First-principles data

RhCoAl2 (Fm-3m), (110) surface, 12.3 Å film; HSE06; electronic DOS in a window of about ±0.2 eV centered on the Fermi energy 0.251 states/eV per atom
YPtAuIn (F-43m), Ni_{Au} defect, 1 in 8; PBEsol; ΔE_sub 0.7 eV
Sr5As3 (P63/mcm), Si_{As} defect, 1 in 12; BEEF-vdW; electronic DOS in a window of about ±0.4 eV centered on the Fermi energy 0.257 states/eV per atom
Cs2KMoF6 (Fm-3m), Va_{Cs}^{×} defect, 30-atom cell; HSE06; calculated widest gap in the density of states around EF 3.950 eV; calculated highest occupied to lowest unoccupied eigenvalue gap 0.000 eV; total magnetization of the cell 8 μB; max. atomic spin moment ms 1.988 μB
HfZrIr6Ge8 (Cm); PET-OMat-S (machine-learned potential); isotropic aggregate VS 1.978 km s⁻¹; Debye temperature from elastic constants 257.1 K
YNiZn11 (P-1), Va_{Zn}^{×} defect (next to 2 Ni and 8 Zn), 26-atom cell, from the pure elements; r2SCAN; defect formation enthalpy ΔHf 1.3 eV
FrInO2 (I-42d), (110) surface, 20.2 Å film; r2SCAN; surface energy γ 0.8 J/m2
CoPdPt7 (Fmm2); r2SCAN; net magnetic moment μ 0.5 μB per atom
Ca8SnPbO10 (P4); DD-r2SCANH; calculated Eg 3.8 eV
TaNb2Rh3 (P4/mmm), Hf_{Ta} defect, 1 in 4; HSE06; electronic DOS in a window of about ±0.4 eV centered on the Fermi energy 0.655 states/eV per atom
Hf4TaN4 (I4/m), (001) surface, 9.1 Å film; r2SCAN; calculated Eg 0.0 eV
Cu4MnTe2Se2 (C2); HSE06; calculated Eg 0.0 eV
RhPt3In (Cmcm); OFR2; electronic DOS in a window of about ±0.2 eV centered on the Fermi energy 0.987 states/eV per atom
RaCd2P2 (P-3m1), (11-20) surface, 6.6 Å film; HSE06; calculated smallest direct gap 0.987 eV
Ru2Rh3CoAl6 (I4/mmm), Va_{Rh}^{×} defect (8-fold site), 24-atom cell; HSE12s; electronic DOS in a window of about ±0.4 eV centered on the Fermi energy 0.170 states/eV per atom
TiMo2SiC4 (P3m1), neutral C vacancy (next to 1 Mo and 3 Ti), 32-atom cell, from the pure elements; r2SCAN+D3(BJ)-ATM (remark: doubtful: the cell, or its vacuum, may be too small for this result); defect formation enthalpy ΔHf 1.3 eV